Relaxed structures from a DFT study of the aqueous cleavage of the Ti-O bond of Ti(OH)3-OTi(OH)3 (a cluster model of TiO2) by OH⁻; 3 further explicit waters, hydrolysis

They can include metastable forms and fragments. Learned potentials proposed many of the starting structures.

The reactants' complex (13 H, 11 O and 2 Ti atoms, charge -1, singlet), relaxed in B3LYP-D4 in a continuum of water:
26
pbc="F F F"
O -0.095 2.243 -0.36
Ti 1.35 1.392 -0.632
O 2.524 1.595 0.838
O -2.05 1.462 -2.088
O 0.972 -0.423 -0.779
Ti -0.324 -1.676 -0.731
O -1.708 -1.42 0.547
O 0.084 -3.399 -1.287
O -1.334 -1.193 -2.18
O -1.239 0.967 1.86
O 0.804 -2.306 1.165
O 2.171 1.989 -2.203
O 1.202 -0.105 2.655
H -2.902 1.555 -1.636
H 2.511 2.408 1.366
H -0.887 1.509 1.115
H -2.591 -1.29 0.167
H 0.804 -3.9 -0.875
H -1.638 -0.251 -2.235
H -1.471 0.111 1.426
H 0.333 -2.951 1.716
H 0.978 -1.519 1.758
H 1.763 2.664 -2.765
H -1.374 1.786 -1.435
H 1.799 0.439 2.091
H 0.319 0.313 2.5
